DFT results

elementary step Ir(CH$_2$CHCH$_2$)(CO)$_3$* → Ir(CH$_2$CHCH)(CO)$_3$* + H* on NH-covered Ir(111) with 5.6 preadsorbed NH per nm², supercell area of 1.61 nm² by harmonic transition-state theory on optB88-vdW//rev-vdW-DF2 (remark: the same calculation in rev-vdW-DF2 missed its lab check on clean surfaces' barriers; a bond is so stretched that an adsorbate may be little more than its pieces; a ligand is bound by another atom than usual; the layer rearranges into a higher form than its reference, and a lower one may exist; an adsorbed state may be short-lived; the layer has a lower arrangement that the search missed; the barrier may be far too high, as the path may not begin at the reactant's lowest pose; the search may have missed a lower arrangement of the layer; may be too fast, as any rise to the separated fragments isn't counted) -> log10(k$_f$/s⁻¹) at 200 °C 6.2, log10(k$_f$/s⁻¹) at 300 °C 7.5, log10(k$_f$/s⁻¹) at 400 °C 8.4
Si$_3$H$_8$* → SiH$_3$SiH$_2$SiH$_2$* + H* on Ru/Si-terminated RuSi(110) (CsCl-type) with 12.3 F per nm² already adsorbed, supercell area of 0.97 nm² by harmonic transition-state theory on RPBE//rev-vdW-DF2 (remark: the surface itself rearranges; the layer rearranges into a lower form than its reference; an adsorbed state may be short-lived; it may split as it lands; the layer has a lower arrangement that the search missed; counts from the reactant's rearranged layer; may include a further rebuilding of the surface; the reactant is unbound in this method, so this means little) -> log10(k$_f$/s⁻¹) at 200 °C 0.3, log10(k$_f$/s⁻¹) at 300 °C 2.2, log10(k$_f$/s⁻¹) at 400 °C 3.5
cyclo[CCHCHCHCH]* → CHCHCHCHC* on Si-terminated Mo$_5$Si$_3$(110) by harmonic transition-state theory on RPBE//rev-vdW-DF2 -> log10(k$_f$/s⁻¹) at 200 °C 1.0, log10(k$_f$/s⁻¹) at 300 °C 3.0, log10(k$_f$/s⁻¹) at 400 °C 4.5, decadic logarithm of the backward rate coefficient in s⁻¹ at 300 °C 4.3
the reaction SiH2I2* → SiH2I* + I* on Si-terminated tetragonal MoSi2(112) precovered with 5.6 I per nm², 1.24 nm² cell by harmonic transition-state theory on r2SCAN+rVV10//rev-vdW-DF2 (remark: the same calculation in rev-vdW-DF2 missed its lab check on clean surfaces' barriers; the surface itself rearranges; the barrier may be far too high, as the path may not begin at the reactant's lowest pose; the layer rearranges into a higher form than its reference, and a lower one may exist; the search may have missed a lower arrangement of the layer) -> log10(k$_f$/s⁻¹) at 200 °C -2.3, log10(k$_f$/s⁻¹) at 300 °C 0.3, log10(k$_f$/s⁻¹) at 400 °C 2.1
Ru(CO)$_5$(ads) → Ru(CO)$_4$(ads) + CO(ads) on H-covered Ru(0001), initial H coverage 7.5 atoms nm⁻², supercell area of 1.59 nm² by harmonic transition-state theory on optB88-vdW//rev-vdW-DF2 (remark: the same calculation in rev-vdW-DF2 missed its lab check on clean surfaces' barriers; a ligand is bound by another atom than usual; it may split as it lands; may be too fast, as any rise to the separated fragments isn't counted) -> log10(k$_f$/s⁻¹) at 200 °C 10.9, log10(k$_f$/s⁻¹) at 300 °C 11.2, log10(k$_f$/s⁻¹) at 400 °C 11.4
TiCl$_2$ + H → TiCl + HCl reaction with all species adsorbed on Si/Ti-terminated Ti$_5$Si$_3$(0001) by harmonic transition-state theory on rev-vdW-DF2 (remark: this method missed its lab check on barriers; the program warned about an electronic state; the path's real top is probably higher; probably too high; only an estimate, as no saddle converged) -> log10(k$_f$/s⁻¹) at 200 °C, per site at unit coverages -23.9, log10(k$_f$/s⁻¹) at 300 °C, per site at unit coverages -17.0, log10(k$_f$/s⁻¹) at 400 °C, per site at unit coverages -12.1, log10 of the site-normalized backward rate constant in s⁻¹ at unit coverages, 300 °C 9.7
surface reaction CH$_3$OH* → CH$_3$O* + H* over Rh(111) at a Me-amd coverage of 2.5 per nm², 1.57 nm² cell, Me-amd: N,N'-dimethylacetamidinate by harmonic transition-state theory on r2SCAN+rVV10//rev-vdW-DF2 (remark: the same calculation in rev-vdW-DF2 missed its lab check on clean surfaces' barriers; the slab's lower magnetic state isn't used) -> log10(k$_f$/s⁻¹) at 200 °C 6.0, log10(k$_f$/s⁻¹) at 300 °C 6.9, log10(k$_f$/s⁻¹) at 400 °C 7.6, log10 of the site-normalized backward rate constant in s⁻¹ at unit coverages, 300 °C 5.5
AlH(CH$_3$)Cl(ads) → AlH(CH$_3$)(ads) + Cl(ads) on Al/Cu-terminated η2-CuAl(001) in the b < c < a axis setting by harmonic transition-state theory on RPBE//rev-vdW-DF2 -> log10(k$_f$/s⁻¹) at 200 °C 8.4, log10(k$_f$/s⁻¹) at 300 °C 9.2, log10(k$_f$/s⁻¹) at 400 °C 9.8, log10 of the site-normalized backward rate constant in s⁻¹ at unit coverages, 300 °C 7.7, base-10 logarithm of the reactive sticking coefficient at 300 °C 0.0
the reaction Ti(CH3)(NH2)Cp2* → Ti(CH3)Cp2* + NH2* on N/Ti-terminated TiN(100) by harmonic transition-state theory on optB88-vdW//rev-vdW-DF2 (remark: the same calculation in rev-vdW-DF2 missed its lab check on barriers; the barrier may be too low, as DFT didn't follow the whole path) -> log10(k$_f$/s⁻¹) at 200 °C 2.1, log10(k$_f$/s⁻¹) at 300 °C 4.2, log10(k$_f$/s⁻¹) at 400 °C 5.7, log10 of the site-normalized backward rate constant in s⁻¹ at unit coverages, 300 °C 2.8
(CH3)2NNH2* → CH3N(CH2)NH2* + H* on Mo(110) precovered with 4.5 N(CH3)2/nm², A = 1.12 nm² by harmonic transition-state theory on r2SCAN+rVV10//rev-vdW-DF2 (remark: the same calculation in rev-vdW-DF2 missed its lab check on clean surfaces' barriers; the layer rearranges into a higher form than its reference, and a lower one may exist; the barrier may be too high, as the path starts above the reactants' lowest state; may be too fast, as any rise to the separated fragments isn't counted) -> log10(k$_f$/s⁻¹) at 200 °C 4.9, log10(k$_f$/s⁻¹) at 300 °C 6.2, log10(k$_f$/s⁻¹) at 400 °C 7.2
reaction Ni(acac)2* → Ni(acac)* + acac* on Ni/Si-terminated NiSi(010) (axes b < a < c), acac: acetylacetonate by harmonic transition-state theory on r2SCAN+rVV10//rev-vdW-DF2 (remark: the same calculation in rev-vdW-DF2 missed its lab check on barriers; the surface itself rearranges; the barrier may be far too high, as the path may not begin at the reactant's lowest pose) -> log10(k$_f$/s⁻¹) at 200 °C 8.3, log10(k$_f$/s⁻¹) at 300 °C 9.4, log10(k$_f$/s⁻¹) at 400 °C 10.1, log10 of the site-normalized backward rate constant in s⁻¹ at unit coverages, 300 °C -3.1, base-10 logarithm of the reactive sticking coefficient at 300 °C 0.0
H elimination from adsorbed cyclo[C(CH$_2$)CCHCHCH] to cyclo[C(CH$_2$)CCCHCH]* and H* on the D0₂₃-ZrAl$_3$(110) surface terminated by Al by harmonic transition-state theory on RPBE//rev-vdW-DF2 -> log10(k$_f$/s⁻¹) at 200 °C 0.4, log10(k$_f$/s⁻¹) at 300 °C 2.6, log10(k$_f$/s⁻¹) at 400 °C 4.1, log10 of the site-normalized backward rate constant in s⁻¹ at unit coverages, 300 °C 0.7
reaction Co(iPr-amd)2* → Co(CH3CH(CH3)NC(CH3)NC(CH3)CH3)(iPr-amd)* + H* on Co/Si-terminated CoSi(100) precovered with 2.6 CH3 per nm², 1.56 nm² cell, iPr-amd: N,N'-diisopropylacetamidinate by harmonic transition-state theory on rev-vdW-DF2 (remark: this method missed its lab check on clean surfaces' barriers; a bond is so stretched that an adsorbate may be little more than its pieces; the barrier may be far too high, as the path may not begin at the reactant's lowest pose; may be too fast, as any rise to the separated fragments isn't counted) -> log10(k$_f$/s⁻¹) at 200 °C 4.8, log10(k$_f$/s⁻¹) at 300 °C 6.4, log10(k$_f$/s⁻¹) at 400 °C 7.5
reaction Me-amd* → CH3CNCH3* + CH3N* on Al-terminated Ni2Al3(10-11), Me-amd: N,N'-dimethylacetamidinate by harmonic transition-state theory on r2SCAN+rVV10//rev-vdW-DF2 (remark: the same calculation in rev-vdW-DF2 missed its lab check on barriers) -> log10(k$_f$/s⁻¹) at 200 °C 5.9, log10(k$_f$/s⁻¹) at 300 °C 7.0, log10(k$_f$/s⁻¹) at 400 °C 7.8, log10 of the site-normalized backward rate constant in s⁻¹ at unit coverages, 300 °C 1.8
the reaction Cu(hfac)(vtms)* → Cu(hfac)* + vtms* on Al-terminated θ-CuAl2(001) precovered with 21.9 Cu per nm², 1.83 nm² cell, hfac: hexafluoroacetylacetonate, vtms: vinyltrimethylsilane, SiC5H12 by harmonic transition-state theory on r2SCAN+rVV10//rev-vdW-DF2 (remark: the same calculation in rev-vdW-DF2 missed its lab check on clean surfaces' barriers; the surface itself rearranges; the layer rearranges into a lower form than its reference; it may split as it lands; counts from the reactant's rearranged layer; the layer is metastable; may be too fast, as any rise to the separated fragments isn't counted) -> log10(k$_f$/s⁻¹) at 200 °C 10.7, log10(k$_f$/s⁻¹) at 300 °C 11.0, log10(k$_f$/s⁻¹) at 400 °C 11.2
reaction Hf(cyclo[CCHCHCHCH])(Cp)* → Hf(cyclo[CCHCHCHCH])* + (Cp)* on Hf/N-terminated HfN(100) by harmonic transition-state theory on optB88-vdW//rev-vdW-DF2 (remark: the same calculation in rev-vdW-DF2 missed its lab check on barriers; DFT didn't follow the whole path) -> log10(k$_f$/s⁻¹) at 200 °C -0.4, log10(k$_f$/s⁻¹) at 300 °C 1.9, log10(k$_f$/s⁻¹) at 400 °C 3.5
reaction ScI* + H* → Sc* + HI* on Sc/Si-terminated ScSi(010) (axes c < a < b) by harmonic transition-state theory on optB88-vdW//rev-vdW-DF2 (remark: the same calculation in rev-vdW-DF2 missed its lab check on barriers; a lower minimum lies just before the saddle; the saddle is mainly another motion than the bond's breaking) -> log10(k$_f$/s⁻¹) at 200 °C, per site at unit coverages -17.0, log10(k$_f$/s⁻¹) at 300 °C, per site at unit coverages -11.7, log10(k$_f$/s⁻¹) at 400 °C, per site at unit coverages -7.9
CH$_2$N* → HCN* + H* on Pt(111) by harmonic transition-state theory on rev-vdW-DF2 (remark: this method missed its lab check on barriers) -> log10(k$_f$/s⁻¹) at 200 °C 2.5, log10(k$_f$/s⁻¹) at 300 °C 4.4, log10(k$_f$/s⁻¹) at 400 °C 5.8, log10 of the site-normalized backward rate constant in s⁻¹ at unit coverages, 300 °C 3.8
reaction Al(acac)(CH3)* → Al(acac)* + CH3* on Al/Ru-terminated RuAl(110), acac: acetylacetonate by harmonic transition-state theory on rev-vdW-DF2 (remark: this method missed its lab check on barriers) -> log10(k$_f$/s⁻¹) at 200 °C 8.4, log10(k$_f$/s⁻¹) at 300 °C 9.5, log10(k$_f$/s⁻¹) at 400 °C 10.4, log10 of the site-normalized backward rate constant in s⁻¹ at unit coverages, 300 °C 12.0
the reaction cyclo[C(CH2CH3)(SiH3)CHCHCHCH]* → cyclo[C(CH2CH3)(SiH2)CHCHCHCH]* + H* on Co/Si-terminated CoSi2(110) by harmonic transition-state theory on optB88-vdW//rev-vdW-DF2 (remark: the same calculation in rev-vdW-DF2 missed its lab check on barriers; the barrier may be too low, as DFT didn't follow the whole path; it probably has a faster way to split) -> log10(k$_f$/s⁻¹) at 200 °C 2.8, log10(k$_f$/s⁻¹) at 300 °C 4.4, log10(k$_f$/s⁻¹) at 400 °C 5.5, log10 of the site-normalized backward rate constant in s⁻¹ at unit coverages, 300 °C -0.9, base-10 logarithm of the reactive sticking coefficient at 300 °C -2.2
the reaction Al(CH3CH(CH2)CH3)Cl* → AlCl* + CH3CH(CH2)CH3* on Al-terminated NiAl(100) by harmonic transition-state theory on rev-vdW-DF2 (remark: this method missed its lab check on barriers; the saddle has no imaginary mode on a rigid slab; the barrier may be too low, as DFT didn't follow the whole path) -> log10(k$_f$/s⁻¹) at 200 °C 9.5, log10(k$_f$/s⁻¹) at 300 °C 10.0, log10(k$_f$/s⁻¹) at 400 °C 10.4, log10 of the site-normalized backward rate constant in s⁻¹ at unit coverages, 300 °C 5.0
the reaction HF* → F* + H* on Al-terminated Al3Ti(110) precovered with 15.0 F per nm², 1.4 nm² cell by harmonic transition-state theory on optB88-vdW//rev-vdW-DF2 (remark: the same calculation in rev-vdW-DF2 missed its lab check on clean surfaces' barriers; the surface itself rearranges; the layer rearranges into a lower form than its reference; the layer has a lower arrangement that the search missed; the barrier may be too high, as the path starts above the reactants' lowest state; counts from the reactant's rearranged layer; the top may be too high, as its layer is in a higher form than the reactant's; may include a further rebuilding of the surface; a lower path, on which other bonds change too, may exist; the saddle is mainly another motion than the bond's breaking) -> log10(k$_f$/s⁻¹) at 200 °C -4.8, log10(k$_f$/s⁻¹) at 300 °C -2.0, log10(k$_f$/s⁻¹) at 400 °C -0.1
surface reaction CHCHCH* → C$_2$H$_2$* + CH* on C54 TiSi$_2$(131) (Si/Ti termination, a < b < c setting) by harmonic transition-state theory on optB88-vdW//rev-vdW-DF2 (remark: the same calculation in rev-vdW-DF2 missed its lab check on barriers; a much lower path may exist) -> log10(k$_f$/s⁻¹) at 200 °C 0.5, log10(k$_f$/s⁻¹) at 300 °C 2.7, log10(k$_f$/s⁻¹) at 400 °C 4.3, log10 of the site-normalized backward rate constant in s⁻¹ at unit coverages, 300 °C 1.6
reaction CuI* + Zn* → ZnI* + Cu* on Cu(111) by harmonic transition-state theory on r2SCAN+rVV10//rev-vdW-DF2 (remark: the same calculation in rev-vdW-DF2 missed its lab check on barriers; no saddle, and the path may rise further) -> log10(k$_f$/s⁻¹) at 200 °C, per site at unit coverages 10.4
hydrogen transfer to the surface (Ta(CH$_3$)$_3$Cl$_2$* → Ta(CH$_2$)(CH$_3$)$_2$Cl$_2$* + H*) on Al-terminated Al$_3$Ta(110) with an initial Al adatom density of 17.2 nm⁻², supercell area of 1.4 nm² by harmonic transition-state theory on r2SCAN+rVV10//rev-vdW-DF2 (remark: the same calculation in rev-vdW-DF2 missed its lab check on clean surfaces' barriers; the barrier may be too high, as the path starts above the reactants' lowest state; a lower path, on which other bonds change too, may exist; may be too fast, as any rise to the separated fragments isn't counted) -> log10(k$_f$/s⁻¹) at 200 °C -2.4, log10(k$_f$/s⁻¹) at 300 °C 0.1, log10(k$_f$/s⁻¹) at 400 °C 1.8, base-10 logarithm of the reactive sticking coefficient at 300 °C -13.3
the reaction Mo(HBr)(NH)Br* → Mo(NH)Br* + HBr* on Mo/N-terminated β-Mo2N(001) by harmonic transition-state theory on rev-vdW-DF2 (remark: this method missed its lab check on barriers; the program warned about an electronic state) -> log10(k$_f$/s⁻¹) at 200 °C 5.9, log10(k$_f$/s⁻¹) at 300 °C 7.0, log10(k$_f$/s⁻¹) at 400 °C 7.8
dissociation of adsorbed NH$_2$ into adsorbed NH and H on N-covered, Si-terminated tetragonal WSi$_2$(112) (7.2 N nm⁻²), supercell area of 1.24 nm² by harmonic transition-state theory on RPBE//rev-vdW-DF2 (remark: the surface itself rearranges) -> log10(k$_f$/s⁻¹) at 200 °C -5.5, log10(k$_f$/s⁻¹) at 300 °C -2.4, log10(k$_f$/s⁻¹) at 400 °C -0.2, log10 of the site-normalized backward rate constant in s⁻¹ at unit coverages, 300 °C -0.5
reaction Sc(Me-amd)3* → Sc(CH3NC(CH3)NCH2)(Me-amd)2* + H* on Al/Sc-terminated Al3Sc(111) precovered with 10.3 Sc per nm², 2.03 nm² cell, Me-amd: N,N'-dimethylacetamidinate by harmonic transition-state theory on r2SCAN+rVV10//rev-vdW-DF2 (remark: the same calculation in rev-vdW-DF2 missed its lab check on clean surfaces' barriers; the surface itself rearranges; the barrier may be too high, as the path starts above the reactants' lowest state; may be too fast, as any rise to the separated fragments isn't counted) -> log10(k$_f$/s⁻¹) at 200 °C 8.6, log10(k$_f$/s⁻¹) at 300 °C 9.3, log10(k$_f$/s⁻¹) at 400 °C 9.9
reaction TaBr$_5$* → TaBr$_4$* + Br* on Si-terminated TaSi$_2$(10$\bar{1}$2) precovered with 6.5 Br per nm², supercell area of 1.53 nm² by harmonic transition-state theory on r2SCAN+rVV10//rev-vdW-DF2 (remark: the same calculation in rev-vdW-DF2 missed its lab check on clean surfaces' barriers; only an estimate, as no saddle converged; may be too fast, as any rise to the separated fragments isn't counted) -> log10(k$_f$/s⁻¹) at 200 °C -3.8, log10(k$_f$/s⁻¹) at 300 °C -0.9, log10(k$_f$/s⁻¹) at 400 °C 1.2, log10 γ (reaction probability per gas-phase collision with the surface, no blocking by the layer, 300 °C) -14.0
dissociation of adsorbed SiCl$_2$SiCl$_3$ to adsorbed SiCl$_3$ and SiCl$_2$ on Si-terminated HfSi(210) (lattice constants b < c < a) by harmonic transition-state theory on RPBE//rev-vdW-DF2 (remark: the saddle is mainly another motion than the bond's breaking; further bonds break past the saddle) -> log10(k$_f$/s⁻¹) at 200 °C 3.0, log10(k$_f$/s⁻¹) at 300 °C 4.8, log10(k$_f$/s⁻¹) at 400 °C 6.2, log10 of the site-normalized backward rate constant in s⁻¹ at unit coverages, 300 °C 0.4
the reaction Si(CH3)(N(CH3)2)* → N(CH3)2* + SiCH3* on W(110) by harmonic transition-state theory on RPBE//rev-vdW-DF2 -> log10(k$_f$/s⁻¹) at 200 °C 5.6, log10(k$_f$/s⁻¹) at 300 °C 7.0, log10(k$_f$/s⁻¹) at 400 °C 8.0, log10 of the site-normalized backward rate constant in s⁻¹ at unit coverages, 300 °C 1.0